DFT results

Crystal  Space group  Case  Theory  Remark  Result  expt.
Cu2O(100) surface bearing 5.6 bridging OH groups per nm², representing the native oxide of copper  -  reaction OH* + Hacac → acac* + H2O (Hacac = acetylacetone (enol)), supercell area of 1.43 nm²  optB88-vdW//r²SCAN+rVV10  not checked against measurements  reaction energy to the adsorbed products, relative to the separated reactants -0.38 eV; ΔE, separated reactants → separated products -0.25 eV; byproduct desorption energy, E_des 0.13 eV  -
the gas-phase reaction BMe3 + NH3 → BMe2(NH2) + CH4  -  -  PBE0-D3(BJ)  -  absolute wavenumber of the transition state's imaginary normal mode 1403 cm^-1; internuclear distance of the partially broken N-H bond in the activated complex 1.322 Å; internuclear distance of the partially broken B-C bond in the activated complex 1.868 Å; transition-state C-H bond length (bond being formed) 1.368 Å; transition-state B-N bond length (bond being formed) 1.589 Å  -
ordered Hf0.5Zr0.5O2  P-1, #2  Bi_Hf defect, chemically ordered alloy  hybrid DFT (HSE06)  -  closest bismuth–oxygen distance, charge state +1 2.06 Å; Bi off-site displacement, q = +1 0.03 Å; closest bismuth–oxygen distance, charge state -1 2.17 Å; Bi off-site displacement, q = -1 0.08 Å  -
In2O3 (amorphous)  -  O atom (bonded to 4 In at 2.11 to 2.21 Å) (the higher in coupling of 2 such), no defects, quench #2  r²SCAN with semicore states  such values missed their lab check; a learned potential made the glass  ¹⁷O quadrupole coupling constant (C_Q) 2.01 MHz  -
Ta(C2H5)(CH3)3Cl on the Al-terminated (110) surface of Al3Ta  -  -  rev-vdW-DF2  this method missed its lab check  reaction energy to form it from solid tantalum and gaseous CH4, HCl and H2 2.01 eV  -
CH2CHCCH on the Mo/Si-terminated (110) surface of tetragonal MoSi2  -  -  detailed balance with unit sticking on rev-vdW-DF2  this method missed its lab check on binding energies  log10(k_des/s⁻¹) at 200 °C -15.7; log10(k_des/s⁻¹) at 300 °C -9.5; log10(k_des/s⁻¹) at 400 °C -5.2  -
an isolated pair of neutral Tc and Hg atoms  -  lowest electronic state found, the interaction energy over the bare nuclei's repulsion  scalar-relativistic r²SCAN  not checked against measurements; r2SCAN's free Tc atom has a configuration that isn't the lowest in CCSD(T)  screening function at an interatomic distance of 1.1 Å 0.00387; screening function at an interatomic distance of 1.2 Å 0.00275; screening function at an interatomic distance of 1.3 Å 0.00198; screening function at an interatomic distance of 1.4 Å 0.00143; screening function at an interatomic distance of 1.5 Å 0.00105; screening function at an interatomic distance of 1.6 Å 0.000752  -
second intermediate in the aqueous cleavage of the Sn-O bond of Sn(OH)3-OSn(OH)2CH3 (a cluster model of a tin-oxo resist) by H2O2 (keeping its O-O bond)  -  3 further explicit waters, etchant at 1 mol/L, a path on which the metal first binds the new group; at this point: with the bond whole and a new group other than water on the metal  ωB97M-V/SMD//B3LYP-D4  -  Wiberg bond order between the central Sn and the leaving O 0.31; q_IAO(central Sn) 1.92 e; partial charge on the leaving oxygen from intrinsic atomic orbital analysis -0.84 e  -
calcium-doped ZrO2 in the polar Pca2_1 phase, Ca on 3.12% of cation sites with compensating V_O on 1.56% of O sites  -  single-domain (001) epitaxial film at +3% in-plane biaxial strain, single Zr31CaO63 SQS, 1 ∥ long axis, 3 ∥ polarization defined relative to the fluorite phase  DFT (PBEsol)  not checked against measurements  elastic stiffness C11 158 GPa; elastic stiffness C22 310 GPa; elastic stiffness C33 308 GPa; elastic stiffness C23 94 GPa; elastic stiffness C13 50 GPa; elastic stiffness C12 29 GPa  -
amorphous phase of Si2N2O  -  reaction Si-O + H2O → Si-OH + H-O of one molecule with one Si-O bond, averaged over 3 representative bonds  rev-vdW-DF2 on r²SCAN+rVV10 geometries  barely checked against measurements; a learned potential made the glass; probably about 0.2 eV too low, to judge by coupled cluster on molecules; at some sites the attacked bond doesn't fully break  energy of the transition state with respect to the separated reactants (free molecule and glass) 2.22 eV  -
Si0.5Ge0.5(100)-(2×1), with one H on each dimer atom  -  reaction Ge-H* + PH3 → Ge-PH2* + H2, 1.22 nm² cell, gas at 10 Pa  transition-state theory on optB88-vdW//r²SCAN+rVV10  r2SCAN+rVV10 missed its lab check on sticking probabilities; one random arrangement of the alloy; with estimated vibrations  log10 of the surface reaction rate constant relative to the adsorbed state, k in s⁻¹, T = 250 °C -6.9  -
the reaction CCHC(C)CHO* → CCHC(C)CO* + H* on Ru(10-11)  -  -  RPBE//rev-vdW-DF2  -  forward barrier Ea,fwd, referenced to the adsorbed reactant 0.93 eV  -
tetragonal BaTiO3  P4mm, #99  Ru_Ti defect  DD-RSH-CAM  the perfect host is probably unstable at 0 K; this charge state isn't settled  closest ruthenium–oxygen distance, charge state 0 1.92 Å; Ru off-site displacement, q = 0 0.13 Å; closest ruthenium–oxygen distance, charge state -1 2.04 Å; Ru off-site displacement, q = -1 0.13 Å; closest ruthenium–oxygen distance, charge state -2 2.13 Å; Ru off-site displacement, q = -2 0.14 Å  -
amorphous In-Zn-O with In:Zn = 1:3  -  Zn atom (bonded to 4 O; 3.09 Å from the defect) at interstitial H (charge +1; as a hydroxyl; nearest metals Zn at 2.3 Å, In at 2.7 Å, Zn at 2.7 Å, Zn at 2.8 Å and In at 2.8 Å)  DFT (r2SCAN)  not checked against measurements; a learned potential made the glass; without the cell's charged background, about 0.2 eV higher per unit of positive charge; with the core hole its sign may differ  initial-state zinc 1s core-electron binding energy minus its mean value in the film without defects -0.29 eV; initial-state Zn 1s core-level binding energy shift relative to the same atom in the defect-free structure 0.07 eV  -
layered hexagonal (held flat) AlN with Lu on 16.7% of the cation sites  -  stress-free, one quasi-random Al40Lu8N48 cell  r²SCAN+rVV10  -  average effective coordination number of Al 4.4; average bond length of Al 1.962 Å; average effective coordination number of Lu 4.9; average bond length of Lu 2.167 Å; average effective coordination number of N 4.3; average bond length of N 1.984 Å  -
polar o-HfO2 co-doped on the cation sublattice with Lu (6.25%) and Ta (6.25%)  -  no applied stress, one SQS realization with cell contents Hf28Lu2Ta2O64  DFT (r2SCAN)  -  mean static dielectric constant at fixed strain 22.1; static dielectric constant along the long a axis at fixed strain 19.6; static dielectric tensor component ε22 at constant strain 24.4; static k value along the polar c axis at fixed strain 22.4  -
F2 on bare C54-phase TiSi2(001)  -  coverage 0.64 per nm², reacted: split into 2 × F (on Ti), 1 F-F bond opened  optB88-vdW  the thin slab distorts; the surface is metastable, as it has a lower form  shortest bond from adsorbate F to surface Ti 1.81 Å  -
methylated amorphous SiO2 with 2.8 Si-CH3/nm² and 1.4 OH/nm² (model of SiOCH)  -  reaction O-H* + benzaldehyde → O-(benzaldehyde·H)*, lateral cell area 1.45 nm², under 10 Pa of gas  transition-state theory on HSE06-D3(BJ)//r²SCAN+rVV10  r2SCAN+rVV10 missed its lab check on sticking probabilities; a lower, reacted state exists; one patch of a glass that a learned potential made; the product can fall back, so it assumes a further step that takes 1 s; the slab may have a lower form  log10 of the site-normalised net rate (s⁻¹) at 150 °C, parallel reactions not considered -11.2; log10 of the site-normalised net rate (s⁻¹) at 250 °C, parallel reactions not considered -9.4; log10 of the site-normalised net rate (s⁻¹) at 350 °C, parallel reactions not considered -9.6; log10 of the site-normalised net rate (s⁻¹) at 450 °C, parallel reactions not considered -10.2  -
decomposition of chemisorbed or physisorbed CH3CH to surface-bound CH3C and H on N/Ti-terminated TiN(100)  -  -  r²SCAN+rVV10//rev-vdW-DF2  the same calculation in rev-vdW-DF2 missed its lab check  forward barrier Ea,fwd, referenced to the adsorbed reactant 1.02 eV  -
the gas-phase dissociation CF3C≡CF → C3F3 + F  -  parent molecule: tetrafluoropropyne  r²SCAN-D4//ωB97X-D3(BJ)  not checked against measurements  bond strength (BDE, 0 K) 4.60 eV  -
freestanding ZrO2 membrane with (110) faces and 3 cation layers, derived from the centrosymmetric Pbcn polymorph  -  Miller indices referred to a 5.0 × 5.6 × 5.2 Å cell, clean surface  PBEsol on r²SCAN+rVV10 geometries  not checked against measurements; the Pbcn crystal isn't quite a minimum; it may have no barrier to the lower form; only metastable  surface energy per unit area (mean of both faces) 1.32 J/m^2; ΔE_tot w.r.t. the bulk P21/c phase 695.6 meV per cation; absolute vacuum-level difference between the two surfaces 0.01 eV  -
α-Al2O3(0001), hydroxylated, 15.3 bridging OH groups/nm²  -  reaction O-H* + W(NtBu)2(NMe2)2 → O-W(NtBu)2(NMe2)* + HNMe2 (first ligand exchange), surface supercell of 1.37 nm²  HSE06-D3(BJ)//r²SCAN+rVV10  not checked against measurements  E_ads before reaction (negative = bound) -1.15 eV; reaction energy at the most stable site found, from separated reactants to separated products -1.69 eV  -
InGaZnO4 (amorphous)  -  In atom (bonded to 5 O; 3.28 Å from the defect) at interstitial H (charge -1; as H on metal; nearest metals Zn at 1.6 Å, In at 1.9 Å, Zn at 2.6 Å, Ga at 3.0 Å and In at 3.3 Å)  DFT (r2SCAN)  such values missed their lab check, which had only other elements; a learned potential made the glass; usually not the lowest form at this charge  indium-115 quadrupolar coupling C_Q 275 MHz; ηQ 0.63  -
MnP-type PdSi  Pnma, #62  (011) single crystal, in-plane transport perpendicular to [100], fully diffuse surface scattering (p = 0)  r²SCAN + a Boltzmann size-effect model  not checked against measurements; its bulk resistivity comes from a calculation that missed its lab check  electrical resistivity at T = 295 K for a square cross-section interconnect line with 5 nm width 49.6 uOhm cm; electrical resistivity at T = 295 K for a square cross-section interconnect line with 10 nm width 32.4 uOhm cm; electrical resistivity at T = 295 K for a square cross-section interconnect line with 20 nm width 24.0 uOhm cm  -
rutile TiO2 with 2 Pb for Ti and 2 O vacancies in 8 formula units  -  lowest arrangement found, stress-free, space group Cm, the ideal rutile cell's axes a ≤ b  DFT (LDA)  the same calculation in r2SCAN+rVV10 missed its lab check; the rutile cell is probably only metastable; the rutile cell is partly reconstructed; the cell is polar, so this may be a frozen ferroelectric's response; undoped rutile TiO2 comes out much too soft  a-axis soft-mode frequency 135 cm^-1; frequency of the soft mode polarized along b 135 cm^-1; soft phonon frequency for polarization along c 52 cm^-1; relative weight of the soft mode in the phonon part of the permittivity (E ∥ a) 0.13; fractional soft-mode contribution to ε_ion along b 0.13; soft-mode share of the c-axis lattice permittivity 0.35  -
the gas-phase reaction AlH(CH3)F → Al(CH3) + HF  -  -  transition-state theory on ωB97M(2)//PBE0-D3(BJ) with Lindemann falloff  the same calculation in ωB97M-V missed its lab check on main-group rates  log10 k(T, p) in s⁻¹ for T = 300 °C, p = 100 Pa, bath gas N2 -17.0  -
reaction Mo((CH3)3CN)2(CH3NCH2)(N(CH3)2)* → Mo((CH3)3CN)2(N(CH3)2)* + CH3NCH2* on Mo(110)  -  -  rev-vdW-DF2  this method puts whole depositions too far uphill  ΔEr (each adsorbed species calculated separately) -0.96 eV  -
reaction ScH2(OH)(g) + e⁻ → ScH(OH)⁻(g) + H(g)  -  -  ωB97M-V//ωB97X-D3(BJ)  not checked against measurements  thermochemical onset at 0 K 2.49 eV  -
W  Im-3m  -  RPBE  -  a 3.197 Å  a = 3.16 Å (bcc, 298 K)
gas-phase reaction IrH(PF3)4 + NH3 → Ir(NH2)(PF3)4 + H2  -  -  PBE0-D3(BJ)  not checked against measurements; a lower saddle may have been missed; the barrier from the reactants' complex may be much higher  one-step enthalpic barrier at 298 K, measured from the isolated reactants 335.9 kJ/mol; activation entropy at 298 K and 1 bar for a single step, relative to separated reactants -87 J/(mol K)  -
cobalt silicide CoSi2  Fm-3m, #225  V_Co-V_Si divacancy  DFT (PBEsol)  the same calculation in r2SCAN missed its lab check on diffusion in compounds  activation energy for migration 0.96 eV; Q (formation plus migration), stoichiometric crystal at 300 °C 4.01 eV  -
surface reaction BH(ads) → B(ads) + H(ads) on Cu(111)  -  -  optB88-vdW//rev-vdW-DF2  the same calculation in rev-vdW-DF2 missed its lab check  forward barrier Ea,fwd, referenced to the adsorbed reactant 1.44 eV  -